DFT results

When cerium on the zinc site in ZnInGaO4 (R3m) (single-mode RTA at T = 300 K, ordered approximant, net defect charge +2 e, 1×10²⁶ defects/m³, e-ph scattering omitted) is calculated with PBEsol (partly with r2SCAN force constants) + T-matrix and Boltzmann transport (remark: the same calculation in r2SCAN missed its lab check on dopants that give free carriers; the defect's scattering is probably a little low; the real, disordered material conducts heat much less well), the phonon frequency at 50% thermal conductivity accumulation is 1.3 THz and the MFP below which phonons contribute 50% of the lattice thermal conductivity is 85 nm.
We ran HSE06 (partly with r2SCAN force constants) + T-matrix and Boltzmann transport on lanthanum on the gallium site in hexagonal GaN (net charge +1, 1 unpaired e⁻, 1E20 defects/cc, temperature 300 K, relaxation-time approx., free-carrier scattering omitted) (remark: the same calculation in r2SCAN missed its lab check on dopants that give free carriers; the defect's scattering is probably a little low; leaves out scattering by the defect's spin or reorientation; rough, as its electronic state depends on the k-points) and found that its phonon frequency at 50% thermal conductivity accumulation is 3.6 THz and its MFP below which phonons contribute 50% of the lattice thermal conductivity is 120 nm.
We ran r2SCAN + T-matrix and Boltzmann transport on gold on the gallium site in zinc-blende GaAs (F-43m) (charge state 0, 2 unpaired spins, defect concentration 1e20 cm⁻³, at 300 K in the relaxation time approximation) (remark: this method missed its lab check; leaves out scattering by the defect's spin or reorientation; rough, as its electronic state depends on the k-points; sensitive to a small gap between the defect's levels) and found that its phonon frequency at 50% thermal conductivity accumulation is 2.4 THz and its MFP below which phonons contribute 50% of the lattice thermal conductivity is 74 nm.
When antimony on the zinc site in sphalerite ZnTe (defect charge +1, conc. 1E20 cm-3, temp. 300 K, relaxation-time approx., w/o free-carrier scattering) is calculated with r2SCAN + T-matrix and Boltzmann transport (remark: this method missed its lab check on dopants that give free carriers; the defect's scattering is probably a little low), the phonon frequency at 50% thermal conductivity accumulation is 1.6 THz and the MFP below which phonons contribute 50% of the lattice thermal conductivity is 67 nm.
We ran PBEsol (partly with r2SCAN force constants) + T-matrix and Boltzmann transport on interstitial C in zinc-blende InP (F-43m) (charge +2, no free-carrier scattering, 1e20 defects/cm³, 300 K, relaxation-time approximation) (remark: the same calculation in r2SCAN missed its lab check on dopants that give free carriers; the defect's scattering is probably a little low; from a small supercell, whose images affect the defect strongly) and found that its phonon frequency at 50% thermal conductivity accumulation is 0.76 THz and its MFP below which phonons contribute 50% of the lattice thermal conductivity is 200 nm.
When a phosphorus interstitial in B3 AlAs (defect charge -1, conc. 1E20 cm-3, temp. 300 K, relaxation-time approx., w/o free-carrier scattering) is calculated with HSE06 (partly with r2SCAN force constants) + T-matrix and Boltzmann transport (remark: the same calculation in r2SCAN missed its lab check on dopants that give free carriers; the defect's scattering is probably a little low; from a small supercell, whose images affect the defect strongly), the phonon frequency at 50% thermal conductivity accumulation is 1.6 THz and the MFP below which phonons contribute 50% of the lattice thermal conductivity is 140 nm.
We ran HSE06 (partly with r2SCAN force constants) + T-matrix and Boltzmann transport on interstitial Ru in diamond cubic Si (Fd-3m) (neutral, 2 unpaired electrons, 1e20 defects/cm³, 300 K, relaxation-time approximation) (remark: the same calculation in r2SCAN missed its lab check; leaves out scattering by the defect's spin or reorientation; from a small supercell, whose images affect the defect strongly) and found that its phonon frequency at 50% thermal conductivity accumulation is 1.5 THz and its MFP below which phonons contribute 50% of the lattice thermal conductivity is 1000 nm.
When As on O's site in monoclinic ZrO2 (P21/c) (threefold O site, charge +5, As relaxed off the site, like an interstitial beside a vacancy, no free-carrier scattering, 1e20 defects/cm³, 300 K, relaxation-time approximation) is calculated with PBEsol (partly with r2SCAN force constants) + T-matrix and Boltzmann transport (remark: the same calculation in r2SCAN missed its lab check on dopants that give free carriers; the defect's scattering is probably a little low; the host's anharmonic force constants fit less well than usual), the phonon frequency at 50% thermal conductivity accumulation is 2.6 THz and the MFP below which phonons contribute 50% of the lattice thermal conductivity is 14 nm.